GGA-PBEsol gives the (100) CoPt₂Cu₄ surface in Immm (6.7 Å thick layer) a density of states within about 0.2 eV of the Fermi energy of 0.846 states/eV per atom, an electron spin polarization in an energy window around E_F of -57.81 % and a largest atomic spin magnetic moment of 1.929 μB.
vdW-DF3-opt1 predicts that MoIr₃Al₂ in P4/mmm has a density of states within about 0.2 eV of the Fermi energy of 0.326 states/eV per atom.
r²SCAN gives the (110) Mg₃Y₄Ru₂ surface in P2/m (6.8 Å thick layer) a density of states within about 0.2 eV of the Fermi energy of 0.696 states/eV per atom.
r²SCAN gives the (11-20) surface of VMo2CrN4 in P-6m2 (6.9 Å film) a density of states within about 0.2 eV of the Fermi energy of 0.649 states/eV per atom.
SOGGA gives the (110) RhPt₂Ni₂Al₅ surface in P4/mmm (6.2 Å thick layer) a density of states within about 0.2 eV of the Fermi energy of 0.448 states/eV per atom.
HSE gives the (110) HfTi₄C₂N₃ surface in I4mm (4.3 Å thick layer) a density of states within about 0.2 eV of the Fermi energy of 0.260 states/eV per atom.
HSE gives the (001) Rh₂AsSb surface in P2₁/c (8.7 Å thick layer) a density of states within about 0.2 eV of the Fermi energy of 0.447 states/eV per atom.
HISS gives the (001) Sc₃PdGe₃ surface in C2/m (12.3 Å thick layer) a density of states within about 0.2 eV of the Fermi energy of 0.362 states/eV per atom.
GGA-PBEsol predicts that the (100) Hf₂Ta₃VC₆ surface in C2/m (14.1 Å thick layer) has a density of states within about 0.2 eV of the Fermi energy of 0.390 states/eV per atom.
v2-sregTM predicts that BaGa2Si2 in Cmcm has a density of states within about 0.2 eV of the Fermi energy of 0.154 states/eV per atom.
r²SCAN gives the (110) surface of Pd5Zn6 in C2/m (10.5 Å film) a density of states within about 0.2 eV of the Fermi energy of 0.310 states/eV per atom.
DFT-LDA gives the (100) Pd₄Au₅ surface in I4/mmm (8.5 Å thick layer) a density of states within about 0.2 eV of the Fermi energy of 0.852 states/eV per atom.